DFT results

Q: What does r2SCAN meta-GGA give for NbTaLa2O8 [#8]?
A: The heat of formation is -3.51 eV atom⁻¹.